Computed values

When a Cl atom (bonded to 3 Cu of the surface) of reacted POCl3 (split into Cl2OP (on Cu) and Cl (on Cu)) on adsorbate-free Cu(111) (coverage 1.14 per nm²) is calculated with r2SCAN+rVV10 (remark: other products may be lower), the minimum Cl–Cu bond distance to the substrate is 2.35 Å, the longest adsorbate–surface Cl–Cu bond is 2.37 Å and the height above the topmost non-hydrogen atom of the adsorbate-free surface is 1.9 Å.